DFT results

| crystal | symmetry | theory | remark | result |
|---|---|---|---|---|
| monoclinic K₂Cd₂O₃ | P2₁/c | r²SCAN | - | net magnetic moment 0.00 μB/atom |
| PrNi4In | F-43m | a learned potential, quasi-harmonic to first order, on a structure that the potential relaxed and DFT didn't | - | thermal expansion along c at 300 K by a learned potential 13.3 10⁻⁶/K |
| trigonal Rb₂Cu₉S₆ | P3̄m1 | r²SCAN | - | formation energy -0.43 eV/atom |
| rhombohedral AcSBr | R3̄m | r2SCAN+rVV10 | - | energy above competing phases 18 meV/atom |
| CuScO₂ grown at 1100 °C (anion share 1, Cu share 1) with Zn at a doping level of 10^19.95 cm⁻³ | - | HSE06 defect energies in mass-action equilibrium | - | supersaturation 0.146 eV |
| tetragonal potassium lanthanum fluoride | P4/mmm | r²SCAN | - | volume 17.1 Å³/atom |
| MOF-74(Mg) with 3 out of 6 Mg atoms replaced by Cd and F on the aromatic rings | - | The DFT code (rVV10) | - | binding of PH3 83.9 kJ/mol; binding of CO2 52.4 kJ/mol; largest sphere that passes 10 Å |
| Cu2O, doped with 10^17.1 cm⁻³ Na, grown at 1000 °C with anion share 0.62 | - | r2SCAN | - | acceptor level 0.145 eV; log10 of the compensating charge per cm³ 16.81 |
| hexagonal Rh₆PbGe₄ | P6̄m2 | r²SCAN | - | formation energy -0.45 eV/atom |
| tetragonal Mg₃Ti₂O₅ | I4/mmm | r²SCAN | - | formation energy -2.81 eV/atom |
| gallium-doped germanium with a dopant concentration of 10^20.45 cm⁻³, grown at 700 °C under a hydrogen partial pressure of 10^−4 bar and subsequently annealed at 600 °C | - | HSE (25% exact exchange in Si, 33% in Ge) defect energies in mass action | an upper limit | log10 of the compensating charge per cm³ 12 |
| orthorhombic NiPtSi | Pnma | r²SCAN | - | formation energy -0.62 eV/atom |